Computed values

Compound & Space group & Case & Theory & Result \\
\hline
AgAlPtRu & P4/nmm & - & PBEsol & volume 14.6 Å³/atom \\
molybdenum sulfide selenide (MoSeS) & P$\bar{3}$m1 & uniaxial strain ∥ [11$\bar{2}$0]: -0.5% & r2SCAN+D3(BJ) & lattice constant a 3.232 Å; lattice constant c 25.36 Å; density 6.012 g/cm³; mean distance to the nearest neighbour 2.461 Å; shortest distance from Se to its first shell of neighbours 2.510 Å; longest distance from Se to its first shell of neighbours 2.514 Å \\
YScInN3 & Cmcm & - & PBE & computed band gap 0.61 eV \\
CoGeKO$_4$ & Pna2$_1$ & - & PBE+U & net magnetic moment 0.00 μB/atom \\
CsKBr2 & P-3m1 & - & r2SCAN & mean electron effective mass 0.40 m_e \\
CdO$_6$Sn$_2$Zn & R3 & - & GW (G₀W₀@PBE) & computed smallest direct gap 2.710 eV \\
CuGa$_8$Y$_2$ & P4/mmm & uniaxial strain ∥ [100]: +1% & LDA & density of states within about 0.4 eV of the Fermi level 0.371 states/eV per atom \\
CaO$_6$SrTi$_2$ & P4mm & - & MACE-MPA-0 (machine-learned potential) & volume 12.2 Å³/atom \\